DFT results

EAM (force field) run on (001)-oriented Cu3Ag surface (space group Imma, #74), 7.4 Å film finished: specific surface energy = 0.96 J/m2
r2SCAN meta-GGA run on TiRu6Si5 (space group Cmmm), (010) surface, 12.4 Å film finished: specific surface energy = 1.65 J/m2
DFT (PBEsol) run on (100)-oriented NbNaK2O4 surface (space group I-4, #82), 5.7 Å film finished: specific surface energy = 0.19 J/m2
r2SCAN+SOC run on CsNa2Bi (space group P-3m1), (0001) surface, 11.4 Å film (remark: doubtful: it includes the strain energy of another functional's geometry) finished: specific surface energy = 0.05 J/m2
DFT (PBEsol) run on (001)-oriented VNb2C2 surface (space group C2/m, #12), 11.0 Å film finished: specific surface energy = 2.87 J/m2
DFT-LDA run on Au3Ge2 (space group P-1), (010) surface, 21.0 Å film (remark: doubtful: it includes the strain energy of another functional's geometry) finished: specific surface energy = 0.98 J/m2
HISS run on (100)-oriented TaZr4C4 surface (space group I4/m, #87), 7.3 Å film (remark: doubtful: it includes the strain energy of another functional's geometry) finished: specific surface energy = 2.48 J/m2
DFT-LDA run on (110)-oriented AlNiMoTa surface (space group F-43m, #216), 8.7 Å film (remark: doubtful: it includes the strain energy of another functional's geometry) finished: specific surface energy = 2.57 J/m2